We ran r²SCAN with HSE06 band edges on Ti on Hf's site in HfZrO4 (space group P21) (an ordered alloy) (remark: such peaks were too low in GaN; this method missed its lab check on levels) and found that its emission peak energy for radiative hole capture in charge state -1 is 3.10 eV.
We ran r²SCAN with HSE06 band edges on substitutional S on the C site (SC) in B₄C (space group Cm) (on the 2a site with 6 B neighbours at a mean 1.74 Å) (remark: such peaks were too low in GaN) and found that its emission peak energy for radiative hole capture in charge state +1 is 1.79 eV.
We ran r²SCAN with HSE06 band edges on Li on C's site in 4H-SiC (space group P63mc) (on the 2a site with 4 Si neighbours at a mean 1.89 Å) (remark: such peaks were too low in GaN) and found that its emission peak energy for radiative hole capture in charge state +1 is 1.04 eV.
When interstitial Mo in In3AlAs4 (space group P-43m) (an ordered alloy) is calculated with r²SCAN+rVV10 with HSE06 band edges (remark: a lower state may be missing; a charge may not be stable; an unsure finite-size correction; such peaks were too low in GaN), the PL band maximum ħω_max for radiative capture of a CBM electron in charge state +3 is 0.70 eV.
When Na on Si's site in diamond cubic Si (space group Fd-3m) is calculated with r²SCAN with HSE06 band edges (remark: such peaks were too low in GaN), the PL band maximum ħω_max for radiative capture of a CBM electron in charge state +1 is 0.60 eV.
When interstitial Cr in Pb2ZrTiO6 (space group R3m) is calculated with r²SCAN with HSE06 band edges (remark: a lower state may be missing; such peaks were too low in GaN), the emission peak energy for radiative hole capture in charge state +2 is 1.41 eV.
We ran r²SCAN with HSE06 band edges on substitutional Cu on the Ta site (CuTa) in anosovite-type Ta₃N₅ (on the 8f site with 6 N neighbours at a mean 2.09 Å) (remark: such peaks were too low in GaN; this method missed its lab check on levels) and found that its emission peak energy for radiative hole capture in charge state +1 is 0.70 eV.
We ran r²SCAN with HSE06 band edges on the As interstitial (Asᵢ) in MgAl₂O₄ spinel (remark: a lower state may be missing; an unsure finite-size correction; such peaks were too low in GaN) and found that its PL band maximum ħω_max for radiative capture of a CBM electron in charge state +3 is 1.11 eV.
When substitutional F on the N site (FN) in c-BN is calculated with r²SCAN with HSE06 band edges (remark: such peaks were too low in GaN), the emission peak energy for radiative hole capture in charge state +1 is 3.65 eV.
We ran r²SCAN with HSE06 band edges + a polaron self-interaction correction on P on C's site in Si2CN4 (space group Aea2) (remark: such peaks were too low in GaN; this method missed its lab check on levels) and found that its PL band maximum ħω_max for radiative capture of a CBM electron in charge state 0 is 2.05 eV.
When Ge on Zr's site in monoclinic ZrO2 (space group P21/c) is calculated with r²SCAN with HSE06 band edges (remark: such peaks were too low in GaN), the emission peak energy for radiative hole capture in charge state -2 is 2.58 eV.
We ran r²SCAN with HSE06 band edges + a polaron self-interaction correction on Li on Al's site in wurtzite AlN (space group P63mc) (remark: such peaks were too low in GaN) and found that its PL band maximum ħω_max for radiative capture of a CBM electron in charge state -1 is 2.66 eV.
When substitutional Al on the Si site (AlSi) in α-quartz SiO₂ is calculated with r²SCAN with HSE06 band edges + a polaron self-interaction correction (remark: such peaks were too low in GaN; this method missed its lab check on levels), the PL band maximum ħω_max for radiative capture of a CBM electron in charge state 0 is 3.84 eV.
We ran r²SCAN with HSE06 band edges on substitutional Mo on the Ba site (MoBa) in tetragonal BaTiO₃ (remark: the perfect host is probably unstable at 0 K; a charge may not be stable; such peaks were too low in GaN) and found that its emission peak energy for radiative hole capture in charge state +3 is 1.13 eV.
We ran r²SCAN with HSE06 band edges on substitutional Si on the Ta site (SiTa) in LiNbO3-type LiTaO₃ (remark: such peaks were too low in GaN; this method missed its lab check on levels) and found that its PL band maximum ħω_max for radiative capture of a CBM electron in charge state 0 is 2.82 eV.
We ran r²SCAN with HSE06 band edges on substitutional N on the O site (NO) in beta-Ga₂O₃ (space group C2/m) (on the 4i site with 3 Ga neighbours at a mean 1.87 Å) (remark: such peaks were too low in GaN; this method missed its lab check on levels) and found that its emission peak energy for radiative hole capture in charge state -1 is 2.03 eV.
We ran r²SCAN with HSE06 band edges on substitutional S on the Ge site (SGe) in zinc-blende GeSi (space group F-43m) (remark: such peaks were too low in GaN) and found that its emission peak energy for radiative hole capture in charge state 0 is 0.66 eV.
When substitutional Si on the Mo site (SiMo) in rhombohedral MoS₂ is calculated with r²SCAN+rVV10 with HSE06 band edges (remark: such peaks were too low in GaN), the emission peak energy for radiative hole capture in charge state -2 is 0.73 eV.
We ran r²SCAN with HSE06 band edges on interstitial Cr in MgO (space group Fm-3m) (remark: a lower state may be missing; an unsure finite-size correction; such peaks were too low in GaN) and found that its PL band maximum ħω_max for radiative capture of a CBM electron in charge state +3 is 1.64 eV.
We ran r²SCAN with HSE06 band edges on the Mg interstitial (Mgᵢ) in beta-Si₃N₄ (remark: a lower state may be missing; such peaks were too low in GaN) and found that its emission peak energy for radiative hole capture in charge state +1 is 3.51 eV.
We ran r²SCAN with HSE06 band edges + a polaron self-interaction correction on substitutional La on the Sc site (LaSc) in ScAl₇N₈ (space group Cm) (an ordered alloy) (remark: such peaks were too low in GaN) and found that its PL band maximum ħω_max for radiative capture of a CBM electron in charge state +1 is 3.44 eV.
We ran r²SCAN with HSE06 band edges on substitutional Rh on the In site (RhIn) in bixbyite In₂O₃ (space group Ia-3) (on the 8a site with 6 O neighbours at a mean 2.18 Å) (remark: such peaks were too low in GaN) and found that its emission peak energy for radiative hole capture in charge state 0 is 1.15 eV.
We ran r²SCAN+rVV10 with HSE06 band edges on substitutional Si on the Se site (SiSe) in cristobalite-like GeSe₂ (space group I-42d) (remark: a charge may not be stable; such peaks were too low in GaN) and found that its emission peak energy for radiative hole capture in charge state -1 is 0.96 eV.
When substitutional Fe on the B site (FeB) in cubic BAs is calculated with r²SCAN with HSE06 band edges (remark: such peaks were too low in GaN; this method missed its lab check on levels), the emission peak energy for radiative hole capture in charge state -1 is 0.99 eV.